- BiPtAlO$_6$ (space group P$\bar{3}$1c, trigonal): DFT (r2SCAN) phonon free energy at 50 K 73 meV atom⁻¹, phonon free energy at 100 K 72 meV atom⁻¹, phonon free energy at 200 K 65 meV atom⁻¹, phonon free energy at 298 K 50 meV atom⁻¹, phonon free energy at 600 K -27 meV atom⁻¹, phonon free energy at 1000 K -185 meV atom⁻¹
- MgIn$_2$VO$_6$ (space group P1, triclinic): r²SCAN+U phonon free energy at 50 K 67 meV atom⁻¹, phonon free energy at 100 K 65 meV atom⁻¹, phonon free energy at 200 K 58 meV atom⁻¹, phonon free energy at 298 K 42 meV atom⁻¹, phonon free energy at 600 K -40 meV atom⁻¹, phonon free energy at 1000 K -205 meV atom⁻¹
- GaAlTeO$_6$ (space group P4$_2$nm, tetragonal): DFT (r2SCAN) phonon free energy at 50 K 83 meV atom⁻¹, phonon free energy at 100 K 82 meV atom⁻¹, phonon free energy at 200 K 77 meV atom⁻¹, phonon free energy at 298 K 66 meV atom⁻¹, phonon free energy at 600 K -1 meV atom⁻¹, phonon free energy at 1000 K -144 meV atom⁻¹
- LaCoB$_3$O$_7$ (space group Cmme, orthorhombic): r²SCAN+U phonon free energy at 50 K 104 meV atom⁻¹, phonon free energy at 100 K 103 meV atom⁻¹, phonon free energy at 200 K 98 meV atom⁻¹, phonon free energy at 298 K 88 meV atom⁻¹, phonon free energy at 600 K 29 meV atom⁻¹, phonon free energy at 1000 K -99 meV atom⁻¹
- ZrTe$_4$ (space group P4/mcc, tetragonal): r²SCAN+rVV10 phonon free energy at 50 K 20 meV atom⁻¹, phonon free energy at 100 K 14 meV atom⁻¹, phonon free energy at 200 K -13 meV atom⁻¹, phonon free energy at 298 K -52 meV atom⁻¹, phonon free energy at 600 K -214 meV atom⁻¹, phonon free energy at 1000 K -490 meV atom⁻¹
- Y2Se2S (space group Immm): r²SCAN+rVV10 phonon free energy at 50 K 29 meV atom⁻¹, phonon free energy at 100 K 24 meV atom⁻¹, phonon free energy at 200 K 4 meV atom⁻¹, phonon free energy at 298 K -27 meV atom⁻¹, phonon free energy at 600 K -166 meV atom⁻¹, phonon free energy at 1000 K -410 meV atom⁻¹
- Ca$_2$SnSe$_3$ (space group P$\bar{3}$m1, trigonal): r²SCAN+rVV10 phonon free energy at 50 K 24 meV atom⁻¹, phonon free energy at 100 K 18 meV atom⁻¹, phonon free energy at 200 K -6 meV atom⁻¹, phonon free energy at 298 K -41 meV atom⁻¹, phonon free energy at 600 K -193 meV atom⁻¹, phonon free energy at 1000 K -455 meV atom⁻¹
- La$_3$AuO$_6$ (space group P2/m, monoclinic): DFT (r2SCAN) phonon free energy at 50 K 52 meV atom⁻¹, phonon free energy at 100 K 50 meV atom⁻¹, phonon free energy at 200 K 37 meV atom⁻¹, phonon free energy at 298 K 15 meV atom⁻¹, phonon free energy at 600 K -90 meV atom⁻¹, phonon free energy at 1000 K -286 meV atom⁻¹
- α-NaN$_3$: DFT (r2SCAN) phonon free energy at 50 K 96 meV atom⁻¹, phonon free energy at 100 K 94 meV atom⁻¹, phonon free energy at 200 K 81 meV atom⁻¹, phonon free energy at 298 K 61 meV atom⁻¹, phonon free energy at 600 K -33 meV atom⁻¹, phonon free energy at 1000 K -209 meV atom⁻¹
- Ca6PdO8 (space group Fm-3m): DFT (r2SCAN) phonon free energy at 50 K 59 meV atom⁻¹, phonon free energy at 100 K 58 meV atom⁻¹, phonon free energy at 200 K 50 meV atom⁻¹, phonon free energy at 298 K 35 meV atom⁻¹, phonon free energy at 600 K -51 meV atom⁻¹, phonon free energy at 1000 K -222 meV atom⁻¹
- Na$_5$AmO$_6$ (space group C2/m, monoclinic): DFT (r2SCAN) phonon free energy at 50 K 55 meV atom⁻¹, phonon free energy at 100 K 53 meV atom⁻¹, phonon free energy at 200 K 43 meV atom⁻¹, phonon free energy at 298 K 24 meV atom⁻¹, phonon free energy at 600 K -72 meV atom⁻¹, phonon free energy at 1000 K -256 meV atom⁻¹
- MgCd$_7$O$_8$ (space group P3m1, trigonal): DFT (r2SCAN) phonon free energy at 50 K 50 meV atom⁻¹, phonon free energy at 100 K 46 meV atom⁻¹, phonon free energy at 200 K 31 meV atom⁻¹, phonon free energy at 298 K 7 meV atom⁻¹, phonon free energy at 600 K -106 meV atom⁻¹, phonon free energy at 1000 K -313 meV atom⁻¹
- K2Mn3S4 (space group P2/c): DFT (r2SCAN) phonon free energy at 50 K 33 meV atom⁻¹, phonon free energy at 100 K 28 meV atom⁻¹, phonon free energy at 200 K 9 meV atom⁻¹, phonon free energy at 298 K -21 meV atom⁻¹, phonon free energy at 600 K -155 meV atom⁻¹, phonon free energy at 1000 K -392 meV atom⁻¹
- TaCo$_2$B$_4$ (space group Immm, orthorhombic): DFT (r2SCAN) phonon free energy at 50 K 83 meV atom⁻¹, phonon free energy at 100 K 82 meV atom⁻¹, phonon free energy at 200 K 76 meV atom⁻¹, phonon free energy at 298 K 65 meV atom⁻¹, phonon free energy at 600 K -4 meV atom⁻¹, phonon free energy at 1000 K -149 meV atom⁻¹
- GdVO$_4$ (space group P4/nbm, tetragonal): DFT (r2SCAN) phonon free energy at 50 K 70 meV atom⁻¹, phonon free energy at 100 K 68 meV atom⁻¹, phonon free energy at 200 K 59 meV atom⁻¹, phonon free energy at 298 K 43 meV atom⁻¹, phonon free energy at 600 K -43 meV atom⁻¹, phonon free energy at 1000 K -211 meV atom⁻¹
- Sr$_{11}$In$_3$Ga$_4$ (space group Fm$\bar{3}$m, cubic): DFT (r2SCAN) phonon free energy at 50 K 15 meV atom⁻¹, phonon free energy at 100 K 6 meV atom⁻¹, phonon free energy at 200 K -26 meV atom⁻¹, phonon free energy at 298 K -70 meV atom⁻¹, phonon free energy at 600 K -250 meV atom⁻¹, phonon free energy at 1000 K -550 meV atom⁻¹